Calculated properties

When Cs2PbF6(11-20) (P-3m1) (6.4 Å thick layer) is calculated with DFT-r2SCAN, the ionization potential is 8.31 eV. When YBiO4(001) (P2/c) (8.2 Å thick layer) is calculated with DFT-HSE06, the ionization potential is 8.35 eV. When SrSbO2Cl(100) (Cmcm) (8.5 Å thick layer) is calculated with DFT-HSE06, the ionization potential is 6.48 eV. We ran DFT-PBEsol on Eu2CN2Cl2(100) (C2/m) (9.4 Å thick layer) and found that its ionization potential is 1.78 eV. We ran DFT (LDA) on ScBN2(11-20) (P3m1) (6.1 Å thick layer) and found that its ionization potential is 3.11 eV. When Ba2PdO3(001) (Immm) (13.2 Å thick layer) is calculated with DFT-PBEsol, the ionization potential is 2.30 eV. We ran rev-vdW-DF2 on a sheet of Pt3SeS5 (Cm) (1 layer) (remark: doubtful) and found that its ionization potential is 6.13 eV. We ran HSE12s on the (110) surface of HgZnTe2 (I-42d) (11.1 Å film) and found that its ionization potential is 5.54 eV.